DFT results

CaCd2ZnO4 (space group Imma) by DFT (LDA) (remark: doubtful: it includes the strain energy of another functional's geometry) => heat of formation -1.74 eV/atom
CaHf2Ir2 (space group I4/mmm, no. 139) by DFT (LDA) => heat of formation -0.75 eV/atom